Calculations on stannite CuInMn<sub>2</sub>Se<sub>4</sub> (under biaxial strain of -1.5% in the (001) plane) with HSE06 hybrid DFT yield a lowest optical-branch frequency at the BZ center (negative for an imaginary mode) of 58.48 cm-1.